Compound & Symmetry & Case & Method & Remark & Highest-frequency Γ mode without LO–TO splitting [cm⁻¹] \\
\hline
GaAlN2 & R-3m & +1% biaxial strain in the (0001) plane & PBEsol & without LO-TO splitting & 669 \\